DFT results

crystal; space group; system; method; calculated gap at face [eV]
barium uranium oxide BaUO4; Pbcm, No. 57; (0 0 1) facet, top layer half a layer of BaO, then O; r2SCAN; 2.37